DFT results

Calculations on the etch step (*O)SiF3 + COF2(g) → *OCOF + SiF4(g) (COF2 breaking the last Si-O back bond; once the site has reacted with 2 HF) on amorphous SiO2 with 4.1 F per nm² (at the Si that starts bonded to F at 1.56, F at 1.57, F at 1.57 and O at 1.60 Å, whose 1.60 Å bond breaks, 1.45 nm² cell) with transition-state theory on rev-vdW-DF2//r2SCAN+rVV10 (remark: r2SCAN+rVV10 missed its lab check on barriers; one patch of a glass that a learned potential made; one site of one small amorphous model; the surface is metastable, as it has a lower form) yield a decadic logarithm of the barrier-crossing frequency per vacant site in s⁻¹ from the gas at 1 Torr and 25 °C of -33.8, a decadic logarithm of the barrier-crossing frequency per vacant site in s⁻¹ from the gas at 1 Torr and 250 °C of -19.5, a decadic logarithm of the barrier-crossing frequency per vacant site in s⁻¹ from the gas at 1 Torr and 600 °C of -11.8, a log10 of the rate constant in s⁻¹ for passage from the adsorbed state through the TS at 25 °C of -27.3, a log10 of the rate constant in s⁻¹ for passage from the adsorbed state through the TS at 250 °C of -11.3 and a log10 of the rate constant in s⁻¹ for passage from the adsorbed state through the TS at 600 °C of -2.8.